compound	space group	system	method	result	measured
Au$_2$InGaO$_4$	P$\bar{3}$m1	-	DFT-r2SCAN	theoretical band gap 0.12 eV	-
PbSc$_2$O$_2$	I4/mmm	-	r2SCAN+rVV10	net moment 0.00 μB/atom	-
MgTi$_2$N$_3$	Pnma	-	DFT-r2SCAN	theoretical band gap 0.00 eV	-
rhombohedral BiFeO$_3$	-	-	DFT-r2SCAN	density 8.36 g/cm³; energy above competing phases 7 meV/atom; cohesive energy 4.55 eV/atom	density 8.37 g/cm³
Ti8C5	R-3m	-	DFT-r2SCAN	volume 12.4 Å³/atom	-
RuPt$_7$	Fm$\bar{3}$m	-	DFT-r2SCAN	density 20.06 g/cm³; energy above competing phases 35 meV/atom; cohesive energy 5.73 eV/atom; states at Fermi level 1.49 per eV per atom	-
Fe$_5$Zn$_3$	Cmmm	-	DFT-r2SCAN	shear modulus 60 GPa; Young's modulus 157 GPa	-
Ca2Ga3Ge	Pmm2	-	r2SCAN+rVV10	elongation of the equilibrium shape 1.03; flatness of the equilibrium shape 1.03; mean surface energy of the equilibrium shape 1.004 J/m²; formation energy of a 5 nm particle -0.434 eV per atom; sphericity of the equilibrium shape 0.94	-
LaAs$_2$P$_3$	P2$_1$/m	-	DFT-HSE06	theoretical band gap 0.28 eV	-
Be$_8$Al$_8$MoSi$_7$N$_{24}$	P1	-	DFT-r2SCAN	bulk modulus 217 GPa	-
In6SnBr8	R-3	-	G0W0 with spin-orbit coupling	theoretical band gap 3.46 eV	-
AlSiS	R$\bar{3}$m	-	r2SCAN+D4	energy of formation -0.68 eV/atom	-
MoSiB	Cmcm	-	DFT-r2SCAN	density 6.83 g/cm³; energy above competing phases 164 meV/atom; cohesive energy 5.78 eV/atom; states at Fermi level 0.39 per eV per atom	-
YNi$_3$ZnAl	P$\bar{6}$2m	-	DFT-r2SCAN	density 6.78 g/cm³; energy above competing phases 5 meV/atom; cohesive energy 4.36 eV/atom; states at Fermi level 0.44 per eV per atom	-
AlSbO$_3$	R3m	(10$\bar{1}$0) facet	DFT-r2SCAN	surface energy 0.92 J/m2	-
Ti$_5$Nb	Cm	-	DFT-r2SCAN	density 5.27 g/cm³; energy above competing phases 50 meV/atom; cohesive energy 4.93 eV/atom; states at Fermi level 1.00 per eV per atom	-
RbNaTe$_5$	Cm	-	r2SCAN+rVV10	theoretical band gap 0.15 eV	-
SrZnAl	C2/m	(001) facet	DFT-r2SCAN	work function 2.33 eV	-
HfSn$_2$O$_6$	Pnnm	-	DFT-PBEsol	net moment 0.00 μB/atom	-
α-ScO(OH)	Pnma	-	DFT-HSE06	net moment 0.00 μB/atom	-
CuZn2AlSe4	I-42m	-	DFT-r2SCAN	energy of formation -0.80 eV/atom	-
Sr$_3$Ga$_2$O$_6$	I4/mmm	-	PBE0	net moment 0.00 μB/atom	-
Cu$_8$Hg$_3$RhSi$_4$Te$_8$Se$_8$	C2	-	r2SCAN+rVV10	volume 24.3 Å³/atom	-
CaSbS$_2$Br	C2/m	-	r2SCAN+rVV10	volume 26.6 Å³/atom	-